| crystal | symmetry | functional | calculated band gap [eV] |
|---|---|---|---|
| Re5RuAlSi3 | P4mm, tetragonal | r2SCAN | 0.0 |